First-principles data

We ran PBEsol+D3 on the neutral point defect Va<sub>H</sub> in tetragonal CsHF<sub>2</sub> [I4/mcm] (supercell of 32 atoms) and found that its total spin moment m<sub>s</sub> of the cell is 1 Bohr magnetons and its maximum atom-resolved spin moment is 0.484 Bohr magnetons.

When ordered InTe<sub>0.5</sub>Se<sub>0.5</sub> [R3m] is calculated with PBEsol+D3 (remark: doubtful: it includes the strain energy of another functional's geometry), the enthalpy of formation is -0.4 eV atom⁻¹.

We ran HSE06 on the (11-20) ordered Cd<sub>0.5</sub>Zn<sub>0.5</sub>Te surface [P3m1] (4.5 Å thick layer) and found that its calculated band gap is 3.2 eV.

We ran SCAN on Hf<sub>2</sub>CN [P-3m1] and found that its density of states N(E) averaged over approximately E<sub>F</sub> ± 0.4 eV is 0.275 states/eV per atom.